Computed values

Task: estimate the HSE result for Ba4NbAs4 (P42/nmc, No. 137).
Answer: computed band gap in one spin channel 1.58 eV